Simulation summary

compound, system, method, remark, result
"otherwise clean Si(001)-2×1, with one P atom just under the site", "reaction SiH2Cl* → SiH2* + Cl* (decomposition of an adsorbed fragment; the group's Cl moves to a surface Si atom that is three or more bonds from its site, and its Si atom bonds to a surface Si atom that is two bonds from its site) at the two atoms of one dimer (Si-SiH2Cl and Si-Cl), 2.36 nm² cell", r2SCAN+rVV10, not checked against measurements; the reference surface relaxed to a lower form, "reaction energy, E(products) − E(reactants) -0.97 eV"
2H-WSe2 (P63/mmc) with Br on 6.25% of the Se sites (2.0×10²¹ cm⁻³), "bulk layered crystal, periodic array of neutral dopants, at the undoped r2SCAN+rVV10 lattice, no spin-orbit coupling", HSE06 on r2SCAN+rVV10 geometries, not checked against measurements; the band is ill-defined at some k-points, fraction of spectral weight remaining in the unfolded band at the Fermi surface (FS) 65 %; fraction of the band's weight on bromine at the Fermi surface 4.0 %; replaced-atom character of the undoped band at the Fermi surface 2.3 %
SiH2Cl2(ads) → SiHCl2(ads) + H(ads) on Me-amd-precovered (3.2 nm⁻²) Co/Si-terminated CoSi(100), "1.56 nm² cell, Me-amd: N,N'-dimethylacetamidinate", RPBE//rev-vdW-DF2, not checked against measurements; it may split as it lands; the layer rearranges into a lower form than its reference; the layer has a lower arrangement that the search missed, ΔEr (each adsorbed species calculated separately) 0.67 eV
"Si3H8(ads) → SiH3SiHSiH3(ads) + H(ads) on NiSi2(111) (Si termination, Si precoverage 15.6 nm⁻²)", 1.15 nm² cell, harmonic transition-state theory on RPBE//rev-vdW-DF2, "the reactant is unbound in this method, so this means little", "log10(k1/s⁻¹), forward step, T = 200 °C 5.7; log10(k1/s⁻¹), forward step, T = 300 °C 6.9; log10(k1/s⁻¹), forward step, T = 400 °C 7.8"